SrTiO<sub>3</sub>(001) (tetragonal, TiO<sub>2</sub>-terminated), starting from the bare surface, with 0.8 O per square nanometre exchanged for 2 Br apiece, 1.21 nm² surface cell
functional: r²SCAN+rVV10
remark: from a provisional projection
initial mean ICOHP of intact Ti–O backbonds, surface Ti later bonded to 1 added Br: -4.86 eV
average Ti-O back-bond ICOHP after surface modification (unbroken bonds, surface Ti with 1 added Br): -4.90 eV